CCl₂Ti₂ MXene was studied in LDA (VWN), where its calculated band gap equals 0.00 eV. Within HSE06@PBE, AlGa₃In₂N₆ (Cm) (biaxially strained by +1.2% in the (100) plane) is found to have a calculated band gap of 1.99 eV. Ag2CdSiSe4 (C2) was studied in HSE06@PBE, where its calculated band gap equals 1.67 eV. BiO₃Sc (P3m1) was studied in PBE0, where its calculated band gap equals 2.93 eV. Within BLYP, Ba₂Hf₂Se₃Te₃ (P6̄m2) is found to have a calculated band gap of 0.00 eV. Within PBEsol0, AlCoMnNb (F4̄3m) (remark: doubtful: the step to a band edge, which was taken from another method's bands, may not hold here) is found to have a calculated band gap of 1.99 eV. AsGa₂InN₂ (P3m1) (-3% equibiaxial strain in (112̄0), other strain components zero) was studied in PBEsol, where its calculated band gap equals 0.00 eV. ordered Si₀.₂₅Ge₀.₇₅ (P4̄m2) (biaxially strained by +1.2% in the (001) plane) was studied in PBEsol, where its calculated band gap equals 0.15 eV.